Calculated properties

Within TPSS, trigonal Y2Pt3PdZn2 (space group P3m1, trigonal) (remark: doubtful: it includes the strain energy of another functional's geometry) is found to have a formation energy from the elements of -0.9 eV atom⁻¹.
NbWS4 (space group P2/m) was studied in r²SCAN+D3(BJ), where its density of states within about 0.4 eV of the Fermi energy equals 0.453 states/eV per atom and its highest Γ-point phonon frequency of the simulation cell equals 412.4 cm^-1.
tetragonal Hf2WIn (space group P4/mmm, tetragonal) was studied in HSE06, where its formation energy from the elements equals -0.2 eV atom⁻¹.
Within HSEsol, monoclinic Au2Ga2SSe3 (space group C2, monoclinic) is found to have an average electron effective mass of 0.14 m_e.